At the r²SCAN+D3(BJ)-ATM level, tetragonal AlGaSe$_{5}$ (space group I-4, no. 82) (pressure: 1.5 GPa) shows a volume of 23 Å³/atom.
According to mBEEF, hexagonal Ca$_{2}$Cu$_{2}$BiAs (space group P-6m2, no. 187) has a volume of 23 Å³/atom.
At the SevenNet-l3i5 (machine-learned potential) level, NaBiF4 (space group I41/amd) shows a bulk modulus of 59 GPa.
At the LDA level, cubic CsAlH$_{4}$ (space group F-43m, no. 216) (remark: doubtful) shows a hole mass (harmonic mean over directions) of 1.757 m_e.
According to r2SCAN, MgCo3Al2 (space group P4/mmm) has an energy of formation of -0.3 eV/atom.
According to PBEsol, monoclinic Ba$_{3}$LaO$_{4}$ (space group C2/m, no. 12) has an elastic Debye temperature of 318.6 K.
According to HSE06, monoclinic Tl$_{3}$In$_{2}$Cl$_{2}$Br$_{3}$ (space group Cm, no. 8) has a shortest distance from In to its first shell of neighbours of 3.238 Å and a longest distance from In to its first shell of neighbours of 3.363 Å.
At the r²SCAN+rVV10 level, cubic NiV (space group Pm-3m, no. 221) shows a net moment of 1.2 μB/atom.
At the r²SCAN+rVV10 level, Ca3SiF2 (space group Cmcm) shows a computed band gap of 1.3 eV.
According to HSE06, trigonal GeAs$_{4}$STe$_{6}$ (space group P-3m1, no. 164) has a computed band gap of 0.5 eV.
According to PET-OMat-S (machine-learned potential), tetragonal AuHg$_{2}$GaS$_{4}$ (space group I-42m, no. 121) has a volume of 24 Å³/atom.
According to HSEsol, trigonal BaCaZn$_{2}$Ge$_{2}$ (space group P-3m1, no. 164) has a volume of 24 Å³/atom.
According to r2SCAN, orthorhombic Nb$_{8}$AsP$_{7}$ (space group Cmm2, no. 35) (remark: without LO-TO splitting) has a top optical phonon of 392 cm-1.
At the r²SCAN+D3(BJ)-ATM level, cubic Rb$_{2}$LiAsF$_{6}$ (space group Fm-3m, no. 225) (remark: without LO-TO splitting) shows a top optical phonon of 473 cm-1.
At the PBEsol level, hexagonal WC (space group P-6m2) (-1.5% biaxial strain in the (11-20) plane) shows a density of states within about 0.2 eV of the Fermi level of 0.151 states/eV per atom, a mean Fermi velocity of 5.507 10⁵ m/s, an energy relative to the unstrained cell of 13.48 meV/atom and a mean in-plane stress, positive in tension of -14.40 GPa.
At the r2SCAN level, tetragonal MgIn$_{2}$Se$_{4}$ (space group P-42m, no. 111) shows an energy of formation of -0.9 eV/atom.
At the r²SCAN+D3(BJ)-ATM level, tetragonal Y$_{2}$LaInO (space group P4/mmm, no. 123) shows an energy of formation of -1.6 eV/atom.
At the PBEsol level, trigonal In$_{5}$AlAs$_{2}$Sb$_{4}$ (space group P3m1, no. 156) shows a volume of 32 Å³/atom.
At the PBEsol level, orthorhombic VP (space group Pnma, no. 62) shows a density of states within about 0.2 eV of the Fermi level of 0.432 states/eV per atom.
At the vdW-DF2 level, trigonal Ag$_{2}$Sn$_{3}$ (space group P-3m1, no. 164) (remark: without LO-TO splitting) shows a top optical phonon of 106 cm-1.
At the r²SCAN+D3(BJ) level, monoclinic ScIn$_{3}$Se$_{4}$Te$_{2}$ (space group Cm, no. 8) shows a lowest optical phonon at the zone centre (negative if imaginary) of 26.43 cm⁻¹.
At the r2SCAN level, CsRb2ReO4 (space group I-4) (+2.4% biaxial strain in the (001) plane, other dimensions held) (remark: without LO-TO splitting) shows a top optical phonon of 843 cm-1.
According to PET-OMAD-S (machine-learned potential), TlGaS2 (space group I4/mcm) (remark: without LO-TO splitting) has a top optical phonon of 378 cm-1.
At the r2SCAN level, orthorhombic Nb$_{5}$Ge (space group Cmmm, no. 65) shows a volume of 17 Å³/atom.